Calculated properties

Within r²SCAN on r²SCAN+rVV10 geometries, a surface Pt atom (bonded to 9 Pt, and to C and Ni of the adsorbate; 0.2 Å above the adsorbate-free surface's top heavy atom; one of 2 alike) beside the adsorbed product of the step Ni(CO)4 → Ni(CO)3* + CO* on clean Pt(111) surface (0.94 nm⁻² coverage) (remark: the program warned about the relaxation's electronic state; the product may have lower forms) is found to have a Bader charge of Pt (ground state) of 0.01 e and a Bader charge of Pt (with the core hole, counting its charge) of 0.06 e.